Computed values

According to HSE06, a Ti-on-Sn antisite defect (TiSn) in Ti<sub>2</sub>SnO<sub>6</sub> [P-31m, No. 162] (remark: further charges may be stable) has a (4+/0) level relative to the valence band maximum of 1.00 eV and a (4+/0) level's depth below the conduction band minimum of 2.47 eV.
At the r²SCAN level, the (10-12) surface of ScAuGe [P6<sub>3</sub>mc, No. 186] (outermost layer a half layer of Au, subsurface Ge) shows a work function Φ of 4.4 eV.
According to r2SCAN with HSE06 band edges, Cr on Li's site in Li5La5Si4N12 [P-4b2] (site 2c at 0 0.5 0) has an emission bandwidth at 300 K for electron capture by a center of charge +2 of 0.56 eV.
According to r2SCAN with HSE06 band edges, N-site C (CN) in ordered Ga<sub>0.5</sub>Al<sub>0.5</sub>N [Pmc2<sub>1</sub>, No. 26] (Wyck. 2a, frac. coords. 0 0.17 0.39) has a (0/-) level relative to the valence band maximum of 1.49 eV and a (0/-) level's depth below the conduction band minimum of 2.88 eV.
According to HSE06, the (001) surface of Ca<sub>3</sub>AlP<sub>3</sub> [Pnma, No. 62] (outermost layer a half layer of Ca, subsurface Ca, from the bulk band edges) has an ionization potential (IP) of 2.8 eV.
According to r²SCAN, a self-trapped electron polaron in RbBS<sub>3</sub> [P2<sub>1</sub>/c, No. 14] has a trapping energy E<sub>trap</sub> of 1.38 eV, a level depth from the CBM (E<sub>CBM</sub> − E) of 2.73 eV, a lattice deformation energy of 1.35 eV and a migration barrier of 0.62 eV.
At the r2SCAN+rVV10 with HSE06 band edges level, O-site N (NO) in C<sub>12</sub>H<sub>6</sub>Li<sub>2</sub>O<sub>4</sub> [P2<sub>1</sub>/c, No. 14] (atomic position 4e: 0.08, 0.04, 0.69) shows a (0/-) level relative to the valence band maximum of 2.68 eV and a (0/-) level's depth below the conduction band minimum of 0.58 eV.
According to HSE06, the (001) surface of C<sub>20</sub>H<sub>26</sub>CoF<sub>8</sub>N<sub>4</sub>O<sub>10</sub> [P-1, No. 2] (outermost layer a half layer of H, subsurface 2 H (out of FH<sub>2</sub>), CH (out of CFH) and H, from the bulk band edges) has a conduction band minimum below the vacuum level of 1.3 eV.
According to r2SCAN with HSE06 band edges, an O-site vacancy (VO) in AlTaO<sub>4</sub> [Pbcn, No. 60] (Wyckoff position 8d at (0.23, 0.19, 0.08)) (remark: further charges may be stable) has a (2+/+) level relative to the valence band maximum of 3.77 eV, a (2+/+) level's depth below the conduction band minimum of 1.18 eV, a (+/0) level relative to the valence band maximum of 4.11 eV and a (+/0) level's depth below the conduction band minimum of 0.84 eV.
According to r2SCAN+rVV10, BiSbAs [C2/m, No. 12] has a Sb–As nearest-neighbor distance of 2.69 Å and a Bi–As nearest-neighbor distance of 2.83 Å.
At the HSE06 level, the (0001) surface of HfS<sub>2</sub> [R-3m, No. 166] (outermost layer S, subsurface Hf, from the bulk band edges) shows an ionization potential (IP) of 6.9 eV.
At the r2SCAN with HSE06 band edges level, a Mg interstitial (Mg<sub>i</sub>) in gamma-Mg<sub>2</sub>SiO<sub>4</sub> (remark: further charges may be stable) shows a full width at half maximum of the emission band at 300 K for hole capture at charge +1 of 1.07 eV.
According to r²SCAN, the (01-1) surface of Cu<sub>9</sub>O<sub>2</sub>(PO<sub>4</sub>)<sub>4</sub>(OH)<sub>2</sub> [P-1, No. 2] (outermost layer O, subsurface Cu, from the bulk band edges) has a conduction band minimum below the vacuum level of 5.3 eV.
According to r2SCAN+rVV10 with HSE06 band edges, a N substitutional on Te in Cu2MgSiTe3S [Cm, #8] (4b site (0.13, 0.24, 0.74)) (remark: further charges may be stable) has a (0/-) level relative to the valence band maximum of 0.21 eV and a (0/-) level's depth below the conduction band minimum of 1.51 eV.
According to r²SCAN, Zr migration by the interstitial mechanism in HfO2 [P21/c] (monoclinic, charge +2) has a migration barrier along [1 0 1] of 2.36 eV, an upper bound to the energy barrier for 2D migration in the (0 1 0) plane of 2.53 eV and an upper-bound migration barrier for 3D percolation of 2.63 eV.
According to r²SCAN, the (001) surface of tetragonal WSi2 [I4/mmm] (ending in Si over W) has a scalar surface stress ½ Tr f (positive if tensile) of 0.7 N/m.
According to r²SCAN, As at infinite dilution in A15 Nb<sub>3</sub>Al [Pm-3n, No. 223] (remark: it replaces Al) has a solution energy at the solubility limit of 0.24 eV and a volume change ΔV of -2.2 Å³ per solute atom.
At the r²SCAN level, the (001) surface of NbFe<sub>6</sub>Al<sub>5</sub> [Immm, No. 71] (outermost layer Fe<sub>2</sub>Al<sub>2</sub>, subsurface NbFe<sub>2</sub>Al) shows a magnetic moment within the atomic spheres of the uppermost Fe atoms of 2.76 μ_B.
According to r2SCAN+rVV10 with HSE06 band edges, In-site Eu (EuIn) in wurtzite InP has a (0/-) level relative to the valence band maximum of 0.75 eV and a (0/-) level's depth below the conduction band minimum of 0.73 eV.
According to r²SCAN, the TmCo4B (10-11) surface [P6/mmm] (outermost layer a half layer of Tm, subsurface Co) has a work function Φ of 3.9 eV.
At the HSE06 level, Sn-site Na paired with Sn-site Y (NaSn–YSn) in α-SnO shows a μ<sub>spin</sub>(q = 0) of 0 μ_B.
According to HSE06, the (0001) surface of CdI2-type CoBr<sub>2</sub> (outermost layer Br, subsurface Co, from the bulk band edges) has an ionization potential (IP) of 7.5 eV.
According to r2SCAN+rVV10, MnTeSe [P3m1, No. 156] has a monolayer thickness t (top to bottom atomic plane) of 3.00 Å, a relaxation strain of the exfoliated layer of -2.7 %, an interlayer d-spacing of the bulk of 5.79 Å and a nearest atom-pair distance across the interlayer gap of 3.61 Å.
At the HSE06 level, Ga on Hf's site next to Y on Hf's site in HfZrO4 [Pc] (an ordered alloy) (remark: the host may rearrange around Ga_Hf–Y_Hf(+1)) shows a μ<sub>spin</sub>(q = +1) of 1 μ_B.
At the r2SCAN with HSE06 band edges level, O vacancy in Ba3Hf2O7 [I4/mmm] (site 2b at 0 0 0.5) (remark: further charges may be stable) shows a (2+/+) level relative to the valence band maximum of 3.31 eV, a (2+/+) level's depth below the conduction band minimum of 1.87 eV, a (+/0) level relative to the valence band maximum of 4.34 eV and a (+/0) level's depth below the conduction band minimum of 0.85 eV.
At the r²SCAN level, the (100) surface of ZnAl<sub>2</sub>O<sub>4</sub> spinel (outermost layer a half layer of Zn, subsurface 2 O, from the bulk band edges) shows an ionization potential (IP) of 6.5 eV.
At the r2SCAN with HSE06 band edges level, a Rb-on-Tm antisite defect (RbTm) in RbTmO<sub>2</sub> [R-3m, No. 166] (remark: further charges may be stable) shows a zero-phonon line for electron capture in charge state -1 of 3.42 eV, a relaxation energy for electron capture in charge state -1 of 0.99 eV, a mean phonon energy ħω for electron capture at q = -1 of 35 meV, a lower bound on the HR factor for electron capture at charge -1 of 27.9, a classical nonradiative multiphonon (NMP) barrier for electron capture in charge state -1 of 1.50 eV and a peak photon energy emitted if electron capture by the -1 charge state is radiative of 2.43 eV.
According to HSE06, a Ga interstitial (Ga<sub>i</sub>) in InGaS<sub>3</sub> [Cmc2<sub>1</sub>, No. 36] has a (3+/+) level relative to the valence band maximum of 1.66 eV and a (3+/+) level's depth below the conduction band minimum of 1.11 eV.
According to RPA+ on HSE06's orbitals, Br migration by the vacancy mechanism in NaBr (rock-salt, charge +1) has a migration barrier for the shortest hop (4.21 Å) of 0.79 eV.
At the r2SCAN with HSE06 band edges level, Se-site N (NSe) in ullmannite-type IrSbSe [P2<sub>1</sub>3, No. 198] shows an emission bandwidth at 300 K for electron capture by a center of charge 0 of 0.39 eV.
At the HSE06 level, Si-site As paired with Si-site vanadium in 4H-SiC (remark: shallow levels aren't counted) shows a highest stable charge state of 2 e and a lowest stable charge state of 0 e.
At the HSE06 level, a disordered solid solution of La<sub>2</sub>Sn<sub>1.8</sub>Zr<sub>0.2</sub>O<sub>7</sub> [Fd-3m, No. 227] shows a calculated bandgap energy of 4.6 eV.